First-principles data

Calculations on TaBiSr2O6 (Amm2) with r²SCAN+rVV10 yield a formation energy per atom of -2.6 eV/atom.
Calculations on Ga3PAs2 (I-4m2) with GFN1-xTB (tight binding) yield a GH of 31.87 GPa, a Young's modulus E in the Hill approximation of 81.31 GPa, an elastic modulus C11 of 108.5 GPa, an elastic modulus C12 of 27.84 GPa, an elastic modulus C13 of 45.30 GPa and an elastic modulus C33 of 90.09 GPa.